Simulation summary

Compound & Space group & Method & Remark & net magnetic moment μ [μB per atom] \\
\hline
LiGaTe2 & Pna21 & r2SCAN+rVV10 & - & 0.00 \\
cesium magnesium iodide & P6$_3$/mmc & r2SCAN+rVV10 & - & 0.00 \\
Pt$_2$Cu$_4$Zn & C2/m & r2SCAN & - & 0.00 \\
trifluorosulfonium tetrafluoroborate & I23 & r2SCAN+rVV10 & - & 0.00 \\
LiTbMgWN$_4$ & Pc & r2SCAN & 4f moments left out & 0.00 \\
HgAsP & R3m & r2SCAN+rVV10 & - & 0.00 \\
Nb$_8$Re$_2$O$_7$ & P4/mmm & r2SCAN & - & 0.00 \\
Cs$_2$HgGe & Cmcm & r2SCAN & - & 0.00 \\
LiPt$_2$Al$_4$ & R$\bar{3}$m & r2SCAN & - & 0.00 \\
Ti$_3$SnO$_8$ & C2/m & B3LYP & - & 0.00 \\
Ti$_3$W$_4$Si$_4$N$_{13}$ & P$\bar{3}$m1 & r2SCAN & - & 0.00 \\
CdCr$_2$Te$_3$ & I$\bar{4}$m2 & r2SCAN+rVV10 & - & 1.33 \\
K3Bi2InS6 & C2/m & r2SCAN+rVV10 & - & 0.00 \\
Mo3C2 & Fddd & r2SCAN & - & 0.00 \\
LuHfNb$_3$W$_3$O$_{20}$ & Cmm2 & r2SCAN+rVV10 & - & 0.00 \\
CoRuBe$_8$AlSi & R3m & r2SCAN & - & 0.00 \\
Pb7Sb2F20 & P-1 & r2SCAN+rVV10 & - & 0.00 \\
NaNpO$_4$ & C2/m & r2SCAN+U & - & 0.00 \\
ScNb$_2$GeC & Cmcm & PBEsol & - & 0.00 \\
Mn3FePd6 & Cm & r2SCAN & - & 0.00 \\
MgNb3O8 & P1 & r2SCAN & the magnetic order is undecided & 0.08 \\
CoRhP & F$\bar{4}$3m & r2SCAN & - & 0.00 \\
MgSnN2 & P-4m2 & HSE06 & - & 0.00 \\
LiAl$_2$O$_4$H & R$\bar{3}$m & r2SCAN & - & 0.00 \\
Ba4FeZnN2 & P4/mmm & r2SCAN & the magnetic order is undecided & 0.36 \\
Sm$_3$O$_3$(AsO$_4$) & P2$_1$/c & r2SCAN & 4f moments left out & 0.00 \\
PbBiMnO$_4$ & P2$_1$/c & r2SCAN+U & - & 0.00 \\
NaPbMgInSe$_4$ & Imma & r2SCANh & - & 0.00 \\
MnGeO4 & Cmmm & r2SCAN+U & - & 0.00 \\
Pd$_3$As$_2$Se$_4$ & C2/c & r2SCAN+rVV10 & - & 0.00 \\
Cs$_7$RbSn$_4$Br$_6$Cl$_{18}$ & Cmm2 & r2SCAN & - & 0.00 \\
NbV3Co4Si4 & P-43m & r2SCAN & - & 0.00 \\